Calculated properties

rhombohedral RbLaO2(10-14) covered by cubic magnesium germanide (110) by r²SCAN+rVV10 with HSE06 band edges => valence band offset of Mg2Ge with respect to RbLaO2 3.07 eV, conduction band offset of Mg2Ge with respect to RbLaO2 -1.25 eV